Calculated properties

formula, system, method, remark, thermochemical threshold energy at 0 K [eV]
gas-phase CH⁺ formation via e⁻ + C2HF → CF + CH⁺ + 2e⁻, parent molecule: fluoroacetylene, r2SCAN-D4//ωB97X-D3(BJ), -, 18.53
TiHF2 + F⁻ channel of DEA to gaseous TiHF3, -, r2SCAN-D4//ωB97X-D3(BJ), not checked against measurements, 2.93